Q: What does PBEsol0+SOC give for ordered MgAs0.5P3.5 (space group P1, triclinic)?
A: The atomic volume is 19.6 Å3/atom.

Task: estimate the PBEsol result for CuAlSeS (space group Cm).
Answer: atomic volume 19.8 Å3/atom